Formula	Symmetry	Case	Functional	Remark	Isotropic ⁹¹Zr hyperfine coupling a [MHz]
m-zirconium(IV) oxide	-	Ga–Nb complex (GaZr–NbZr), charge +1, spin 1/2, about C1 symmetry, nucleus: Zr with 7 O at 2.04 to 2.27 Å, 2.27 Å from the atom with the most spin	HSE	a lower, rearranged state exists; the isotropic part is numerically unsure by about 3 MHz; the isotropic part lacks core polarization	9.53
HfZrO4 (hafnium zirconate)	Pc	Ta–Y complex (TaHf–YHf), polar orthorhombic phase, Hf and Zr in alternate (001) planes, charge +1, spin 1/2, about C1 symmetry, nucleus: Zr with 7 O at 2.04 to 2.26 Å, 3.13 Å from the atom with the most spin	DD-PBE0 on HSE06 geometries	a lower, rearranged state exists; the isotropic part is numerically unsure by about 3 MHz; the isotropic part lacks core polarization	4.41
monoclinic HfO2	P21/c	Ba on Hf's site next to Zr on Hf's site, charge -1, spin 1/2, about C1 symmetry, nucleus: Zr with 7 O at 1.93 to 2.28 Å, part of the defect, 4.68 Å from the atom with the most spin	PBEsol on HSE06 geometries	this charge is never the stable one; the isotropic part is numerically unsure by about 3 MHz; the isotropic part lacks core polarization	0.34